{"compound": "ReTeS", "space_group": "F4̄3m", "method": "r²SCAN", "modulus of elasticity in shear [GPa]": 48.7, "Young's modulus (Y) [GPa]": 121}